Computed values

crystal, functional, remark, result
amorphous Sb25Se54Te21, r2SCAN+rVV10, a learned potential made the glass, specific heat capacity in the harmonic approximation at 500 K 0.247 J/(g K); specific heat capacity in the harmonic approximation at 600 K 0.248 J/(g K)
"glassy indium-tellurium-selenium (7 at.% In, 24 at.% Te and 69 at.% Se)", r2SCAN+rVV10, a learned potential made the glass; this method failed its lab check; its conductivities tend to be low, "thermal conductivity (Allen-Feldman, 600 K) 0.139 W/(m·K)"